[PBEsol] ZrS2, sheet: average nearest-neighbour interatomic distance = 2.550 Å, distance between the outermost atomic planes = 2.900 Å, lattice constant a = 3.633 Å, average nearest-neighbor distance at the 6-coordinate Zr site = 2.550 Å